Simulation summary

Within r²SCAN, neutral Hf_Ga (next to 8 Ga and 4 Zr) in ordered Hf₀.₅Zr₀.₅Ga₃ (P4/mmm, no. 123) (calculated in a cell of 32 atoms) is found to have a mean outward shift of the defect site's first shell of neighbours of -0.004 Å and a largest shift of a host atom of 0.142 Å.